Computed values

Ge in Fd-3m, No. 227, ordered alloy formed by replacing 1 out of every 16 Ge atoms with C, neutral Ge15C cell of symmetry F-43m, in shear on (111) along [11-2], other stresses relaxed
functional: RPBE
shear stress based on instantaneous area at a shear strain γ of 1.4%: 0.51 GPa
shear stress based on instantaneous area at a shear strain γ of 3.5%: 1.24 GPa
shear stress based on instantaneous area at a shear strain γ of 7%: 2.34 GPa
shear stress based on instantaneous area at a shear strain γ of 10.5%: 3.27 GPa
shear stress based on instantaneous area at a shear strain γ of 14%: 3.99 GPa
shear stress based on instantaneous area at a shear strain γ of 17.5%: 4.36 GPa

2H-AlN, yttrium replacing aluminum adjacent to the nitrogen vacancy (YAl–VN), in its lowest form at each charge
functional: HSE06
remark: the spin is unsure; not checked against measurements
acceptor ionization energy (0/-1): 4.37 eV
pressure derivative of the (0/-1) level position above the valence-band maximum: 11 meV/GPa
pressure coefficient of the energy separation from the (0/-1) level up to the CBM: 33 meV/GPa

β-Si₃N₄(10-10) with surface group densities of 4.5 nm⁻² for NH₂ and 4.5 nm⁻² for NH, etch step (*N)3Si(NH2) + HF(g) + NH3(g) → (*N)2SiF(NH2) + *NH + NH3(g) (HF breaking the Si-N back bond, with NH3 as the proton's relay), 1.32 nm² cell
functional: HSE06-D3(BJ)//r²SCAN+rVV10
remark: not checked against measurements
co-adsorption energy of the two reactant molecules (negative if bound): -1.42 eV
overall reaction energy (isolated reactants to isolated products): -0.39 eV
ΔE_rxn (separated reactants → separated products, best site found): -0.63 eV

amorphous 5:1:6 indium-gallium-zinc oxide, O atom (bonded to 1 In and 3 Zn; 3.11 Å from the defect) at an O vacancy (charge +2; the missing O was bonded to 2 In and 2 Zn; nearest metals In at 2.2 Å, Zn at 2.5 Å, Zn at 2.5 Å, Zn at 2.9 Å and Zn at 3.2 Å)
functional: r2SCAN
remark: such values missed their lab check; a learned potential made the glass; includes a lasting rearrangement of the glass; the sign means little, as η is near 1
¹⁷O quadrupole coupling constant (C_Q): 1.79 MHz
quadrupolar asymmetry parameter η_Q: 0.96